Computed values

Formula & Space group & System & Method & Remark & Theoretical band gap [eV] \\
\hline
Rb2SnH5F & I4mm & +0.75% uniaxial strain along [100] & DFT-r2SCAN & - & 2.38 \\
monoclinic CrLi$_{3}$H$_{6}$ & C2/m & - & DFT-HSE06 & - & 3.94 \\
monoclinic NiCoSc$_{2}$O$_{6}$ & P2$_{1}$/c & - & N12 & doubtful: the gap is so narrow that the bands may be crossed or inverted & 0.05 \\
MnPbSb2O8 & Cmmm & - & optB88-vdW & - & 0.00 \\